When Pt₇Au (Fm3̄m) is calculated with PET-OMat-S (machine-learned potential), the cell volume per atom is 15.8 Å^3/atom.
We ran PET-MAD-S 1.6 (machine-learned potential) on HfVN2 (P-6m2) and found that its G_VRH is 185.1 GPa, its Hill Young's modulus EH is 454.0 GPa, its C11 is 525.5 GPa, its C12 is 162.1 GPa, its C13 is 117.9 GPa and its C33 is 646.1 GPa.
We ran PBEsol on Mg₂CdAsP (Pmm2) (-3.6% strain along [010], no Poisson relaxation) (remark: doubtful: the average over energy may be far from the value at the Fermi level itself, and can even change the other way) and found that its density of states within about 0.4 eV of the Fermi energy is 0.143 states/eV per atom.
We ran LDA on In₃B₅N₈ (Pmm2) (remark: doubtful: it includes the strain energy of another functional's geometry) and found that its E_f is -0.38 eV atom⁻¹.
We ran CHGNet 0.3.0 (machine-learned potential) on HfZrTi₂Se₈ (Pmm2) (-2% isotropic strain within the (001) plane) and found that its E_strained − E_unstrained is 6.433 meV atom⁻¹ and its average in-plane normal stress (+ tensile, − compressive) is -2.150 GPa.
We ran revPBE on Zn₅S₂Se₂Te (R3m) and found that its electron effective mass m* is 0.13 m₀.
We ran PBE on Zr₉Cr₃ReC (P6₃/mmc) and found that its largest on-site spin moment is 0.000 μB.
When Mo₃VS₈ (Pmm2) (+1% isotropic strain within the (010) plane) is calculated with GFN1-xTB (tight binding) (remark: doubtful: it relaxed to a cell whose proportions differ from the given one's by over 8%), the density of states within about 0.4 eV of the Fermi energy is 0.486 states/eV per atom, the E_strained − E_unstrained is 1.827 meV atom⁻¹ and the average in-plane normal stress (+ tensile, − compressive) is 1.534 GPa.